Simulation summary

1. In₃Sb₂Sc₃Te₄ [P1̄]: r²SCAN (remark: doubtful: the cell and its end members may not have kept one structure) excess enthalpy over a mechanical mixture of C2/c Sc₃SbTe₂ and C2/c In₃SbTe₂ -10.72 meV atom⁻¹